First-principles data

r2SCAN predicts that a Zn atom (bonded to 4 O; 2.92 Å from the defect) at an O vacancy (charge 0; the missing O was bonded to 1 In, 1 Ga and 2 Zn; nearest metals Zn at 1.7 Å, Ga at 1.8 Å, Zn at 2.3 Å, In at 2.4 Å and Zn at 2.9 Å) in melt-quenched amorphous InGaZnO₄ (quench rate 3 K/ps) (remark: such values missed their lab check; a learned potential made the glass) has a C_Q (e²qQ/h) of ⁶⁷Zn of -20.6 MHz and a quadrupolar asymmetry parameter η_Q of 0.17.